DFT results

Calculations on Ir3RhP8 [P1, no. 1] with PBEsol yield an onset of the high-absorption region (α ≥ 10/μm) of 1.646 eV, a reflectance R at λ = 589 nm of 44.38 %, a RI at 589 nm of 4.794, an Im(ñ) at 589 nm of 0.952, a RI at 193 nm of 1.950 and an Im(ñ) at 193 nm of 2.547.

Calculations on a gallium-on-germanium substitution (Ga_Ge) (site 2 of 2) in ordered Sn0.25Ge0.75O2 [C2, no. 5] (1 in every 6 substituted) with PBEsol+D3(BJ) (remark: doubtful: it includes the strain energy of another functional's geometry) yield a substitution energy E_sub of 2.06 eV.

Calculations on InB4N4P [R3m, no. 160] with PBEsol yield an average DOS within approximately ±0.4 eV of the Fermi level of 0.148 states/eV per atom.

Calculations on a neutral W-on-Rh antisite in W3RhB3 [Cmcm] (42-atom cell) with r2SCAN-L yield an average DOS within approximately ±0.4 eV of the Fermi level of 0.393 states/eV per atom.

Calculations on a sheet of Ta2W3S8Se2 [Cm] (1 layer) with LDA yield an electron affinity of 5.73 eV.

Calculations on the (010) surface of CoNiB [Fdd2] (4.6 Å film) with PBEsol yield a surface energy γ of 2.64 J m⁻².

With r2SCAN, we obtain for WTiO4 [P21212, no. 18] an E_f of -2.59 eV/atom.

With optB88-vdW, we obtain for a tin-on-germanium substitution (Sn_Ge) (site 3 of 6) in Ge6Si3C [Cm, no. 8] (1 in every 18 substituted) (remark: doubtful: it includes the strain energy of another functional's geometry) a substitution energy E_sub of 0.70 eV.

Calculations on a (11-20) film of CoNiCu3 (about 7 Å thick, with Ir for the outermost Co) with HSE06 yield an average DOS within approximately ±0.2 eV of the Fermi level of 0.267 states/eV per atom, a near-EF spin polarization of -6.20 % and a maximum spin magnetic moment on a single atom of 2.252 μ_B.

With BEEF-vdW, we obtain for Mg2Zr2PdPt3 [Imm2, no. 44] an atomic volume of 18.4 Å3/atom.

Calculations on PdNi3In6 [P3m1] with PBEsol yield a lowest optical-branch frequency at the BZ center (negative for an imaginary mode) of 60.47 cm⁻¹.

With OFR2, we obtain for ordered CaSe0.8Te0.2 [I4/m, no. 87] a hole eff. mass (directional harmonic avg.) of 0.422 mₑ.

With HSE06, we obtain for Cs2RbFeF6 [Fm-3m] (remark: doubtful) a calculated largest energy gap near the Fermi level of 5.243 eV.

With r2SCAN, we obtain for the neutral zirconium vacancy (V_Zr) in Zr2C (dizirconium carbide) [P-3m1, no. 164] (supercell of 27 atoms) an average DOS within approximately ±0.4 eV of the Fermi level of 0.742 states/eV per atom.

With PET-OMat-S (machine-learned potential), we obtain for Zn substituting for Ta in D022 TaAl3 [I4/mmm] (1 in 9) a substitution energy E_sub of 2.06 eV.

With r2SCAN, we obtain for a silver-on-platinum substitution (Ag_Pt) in LaPtPdIn [P-6m2, no. 187] (1 in every 8 substituted) a substitution energy E_sub of 1.27 eV.